First-principles data

Crystal & Space group & Case & Method & Remark & Result & experiment \\
\hline
HfNb7Si8O32 & I-42m & - & r²SCAN & - & mass per unit volume 5.07 g/cm^3; E_compound − E_competing phases 89 meV/atom; E_coh per atom 6.63 eV atom⁻¹ & - \\
magnesium palladium selenide (Mg26PdSe27) & Fm-3m, No. 225 & - & B3LYP & the magnetic order is undecided & largest atom-resolved magnetic moment 0.99 Bohr magnetons; magnetic polarization J 0.02 T & - \\
ditungsten trinitride (W2N3) & Cm, No. 8 & - & r²SCAN & - & cell volume per atom 11 Å³/atom & - \\
MgTa3Os4 & I4/mmm & - & r²SCAN & - & shear modulus of elasticity 140 GPa; elastic modulus 360 GPa & - \\
iridium silicide (Ir3Si) & I4/mcm, No. 140 & (112)-oriented surface & r²SCAN & - & surface energy 2.7 J/m^2 & - \\
titanium manganese boride (Ti3MnB4) & Pmmm, No. 47 & (001)-oriented surface & r²SCAN & - & surface energy 2.1 J/m^2 & - \\
hollandite titanium dioxide & I4/m, No. 87 & - & HSE & - & magnetization M 0.0 Bohr magnetons per atom & - \\
molybdenum manganese silicide (Mo5Mn6Si8) & Pnma, No. 62 & - & r²SCAN & the magnetic order is undecided & magnetization M 0.8 Bohr magnetons per atom & - \\
barium tungsten oxide (BaW2O6) & C2/m, No. 12 & (11-1)-oriented surface & r²SCAN & - & ionization energy 4.9 eV & - \\
magnesium hexafluorozirconate (MgZrF6) & Fm-3m, No. 225 & - & r²SCAN & - & formation enthalpy -4.0 eV atom⁻¹ & - \\
Rh8InK7Rb16Cl48 & P-3m1, No. 164 & - & r²SCAN & - & magnetization M 0.0 Bohr magnetons per atom & - \\
titanium tin selenide (TiSn2Se4) & Pbam, No. 55 & - & r²SCAN+rVV10 & - & formation enthalpy -0.8 eV atom⁻¹ & - \\
Ti-Ta-Nb compound TiTa2Nb2 & I4/mmm, No. 139 & (001)-oriented surface & r²SCAN & on the Ti side of (001), N next to Ti, H to Nb and Ti & NH3 dissociated-state energy with the fragments next to each other (r2SCAN meta-GGA) -2.34 eV & - \\
FeCo5Ga6 & Immm & (001) surface & r²SCAN & on the CoGa side of (001), next to Co & energy barrier for H2 dissociation from the molecularly adsorbed state (r²SCAN) 0.15 eV; H2 dissociated-state energy with the fragments next to each other (r2SCAN meta-GGA) -0.63 eV; transition-state energy ETS for dissociative adsorption of H2 (r²SCAN) -0.42 eV & - \\
chalcopyrite magnesium silicon phosphide & - & - & DD-RSH-CAM & - & calculated Eg 2.2 eV & band gap = 2.03 eV (chalcopyrite, 298 K, pseudodirect, E perpendicular to c, photoconductivity) \\
delta-strontium metasilicate & - & - & r²SCAN for the defects, against the other code's G0W0 band edges & - & p-type doping limit above the G0W0 VBM 1.54 eV; n-type pinning energy below the G0W0 conduction band minimum 0.93 eV & - \\